First-principles data

| Compound | Symmetry | Functional | Remark | Calculated Eg [eV] |
|---|---|---|---|---|
| tetragonal Hf2Ni9Ge (hafnium nickel germanide) | P4/mmm | r2SCAN | - | 0.00 |
| monoclinic PuSmN2Br | P21/m | HSE06 | 4f levels left out | 1.67 |
| Mg4SnSe6 | Cc | HSE06 | - | 2.68 |
| monoclinic C13H13ClN2O3 | P21 | HSE06 | - | 3.65 |
| orthorhombic C3H10N2O5 | Pna21 | HSE06 | - | 5.82 |
| trigonal K3AgS2O8 | P-3m1 | HSE06 | - | 5.57 |
| monoclinic AgOCN | P21/m | GW (G0W0@r2SCAN) | - | 5.21 |
| monoclinic Cu2TiF8 (copper titanium fluoride) | C2/m | HSE06 | - | 4.92 |
| orthorhombic C6H8MnO4S2 | P21212 | HSE06 | - | 4.89 |
| monoclinic intermetallic Nb2V2W3 | C2/m | r2SCAN | - | 0.00 |
| monoclinic intermetallic Na8EuSn6 | P21/m | HSE06 | - | 0.00 |
| RbNbF6 | R-3 | HSE06 | - | 7.62 |
| K2Cd2SnTe4 | C2/m | HSE06 | - | 1.44 |
| MgV4O8 | Pm | HSE06 | - | 1.38 |
| cubic WEuBaKO6 | F-43m | HSE06 | - | 3.35 |
| tetragonal BaCo2Ge2 (barium cobalt germanide) | I4/mmm | HSE06 | - | 0.00 |
| hexagonal CaSeHI | P63mc | HSE06 | - | 4.52 |
| tetragonal Pd6AuGe (palladium gold germanide) | P4/mmm | r2SCAN | - | 0.00 |
| BaCu(TeO3)2 | C2/c | r2SCAN | - | 1.79 |
| monoclinic Tl2Ca3F8 (thallium calcium fluoride) | C2/m | HSE06 | - | 5.82 |
| orthorhombic EuIBr | Pnma | HSE06 | - | 3.10 |
| CsBe2PuF8 | R32 | HSE06 | - | 3.76 |
| rhombohedral NaTl3Np3S8 (sodium thallium neptunium sulfide) | R-3m | HSE06 | - | 1.88 |
| triclinic C6H5N3O4 | P-1 | HSE06 | - | 3.25 |
| rhombohedral Mg3SnC4O12 | R32 | HSE06 | - | 5.20 |
| trigonal KInZrCl6 (potassium indium zirconium chloride) | P-31c | HSE06 | - | 3.08 |
| monoclinic intermetallic La2ZnIn2 | C2/m | r2SCAN | - | 0.00 |
| orthorhombic KF3 (potassium fluoride) | P212121 | HSE06 | - | 4.36 |
| tetragonal intermetallic Fe2Ir6Zn | P42/mnm | r2SCAN | - | 0.00 |
| beta-ZnC2O4 | - | HSE06 | - | 5.18 |
| orthorhombic La2CoN3 (lanthanum cobalt nitride) | Immm | r2SCAN | - | 0.00 |
| monoclinic Cs5USe5 (cesium uranium selenide) | C2/m | HSE06 | - | 1.79 |